Simulation summary

melt-quenched amorphous InGaZnO₄ (quench rate 3 K/ps), In atom (bonded to 6 O at 2.10 to 2.23 Å), defect-free, quenched sample 5 | r²SCAN with semicore states (remark: such values missed their lab check, which had only other elements; a learned potential made the glass) | ¹¹⁵In quadrupolar coupling constant C_Q -148 MHz